Simulation summary

amorphous InGaZnO4, O atom (bonded to 2 In and 1 Ga; 2.50 Å from the defect) at interstitial H (charge -1; as a hydroxyl; nearest metals Zn at 2.4 Å, Ga at 2.4 Å, Zn at 2.7 Å, In at 3.1 Å and In at 3.3 Å) by r²SCAN (remark: such values missed their lab check; a learned potential made the glass; metals trap two of the electrons, and in HSE06 such forms are almost never as stable as charge +1; includes a lasting rearrangement of the glass) => nuclear quadrupole coupling constant C_Q of ¹⁷O 4.37 MHz, electric field gradient asymmetry parameter 0.69